First-principles data

| crystal | system | theory | remark | E_th (thermochemical, 0 K) [eV] |
|---|---|---|---|---|
| gas-phase dissociative ionization e⁻ + HfBr(NMe2)3 → HfBr(NMe2)2⁺ + NMe2 + 2 e⁻ | - | ωB97M-V//ωB97X-D3(BJ) | not checked against measurements | 10.21 |
| the gas-phase dissociative ionization e⁻ + AlH(iBu) → AlH + iBu⁺ (rearranged) + 2 e⁻ | - | PBE0-D3(BJ)//ωB97X-D3(BJ) | not checked against measurements | 8.33 |
| the gas-phase ion-pair formation e⁻ + GeCl2(NH2)2 → GeCl(NH2)2⁺ + Cl⁻ + e⁻ | - | CCSD(T)//ωB97X-D3(BJ) | not checked against measurements | 7.42 |
| gas-phase dissociative ionization e⁻ + Hacac → CH3CCHC(O)CH3⁺ + OH + 2 e⁻ | parent molecule: acetylacetone (enol) | r2SCAN-D4//ωB97X-D3(BJ) | - | 12.44 |
| e + GaCl₂(OSiH₃) → Cl + GaCl(OSiH₃)+ + 2e (dissociative ionization, gas phase) | - | r2SCAN-D4//ωB97X-D3(BJ) | not checked against measurements | 12.10 |
| the gas-phase dissociative electron attachment e⁻ + COBr2 → CBr2⁻ + O | - | r2SCAN-D4//ωB97X-D3(BJ) | not checked against measurements | 5.30 |
| gas-phase dissociative ionization e⁻ + GeCl3(dmp) → GeCl2(dmp) + Cl⁺ + 2 e⁻ | dmp: 3-dimethylaminopropyl | PBE0-D3(BJ)//ωB97X-D3(BJ) | not checked against measurements | 16.65 |
| fragmentation of gaseous CF₃OCH₃ into CF₃ and OCH₃⁻ upon electron capture | parent molecule: methyl trifluoromethyl ether | B2GP-PLYP-D3(BJ)//ωB97X-D3(BJ) | not checked against measurements | 2.86 |